{"compound": "gaseous SbCl2(OiPr)", "system": "name: dichloro(isopropoxo)antimony", "method": "binary-encounter-Bethe (BEB) theory on G0W0 levels//ωB97X-D3(BJ)", "remark": "not checked against measurements", "100 eV total electron ionisation (EI) cross-section [Å²]": 20.6, "200 eV total electron ionisation (EI) cross-section [Å²]": 16.1, "500 eV total electron ionisation (EI) cross-section [Å²]": 9.30, "1000 eV total electron ionisation (EI) cross-section [Å²]": 5.60}
{"compound": "aqueous Si-N acid hydrolysis of SiF3-NHSiH3 (SiN cluster model) with H3O⁺", "system": "6 extra explicit H2O, [etchant] = 1 M, associative pathway", "method": "r2SCAN-D4/SMD//B3LYP-D4", "remark": "this method missed its lab check; the change with temperature is unreliable; ωB97M-V's Si-N barriers are far below those from measured etch rates", "log10 of the per-bond transition state theory rate in s⁻¹ at 80 °C in 1 M etchant": 6.4, "log10 of the per-bond transition state theory rate in s⁻¹ at 160 °C in 1 M etchant": 5.9}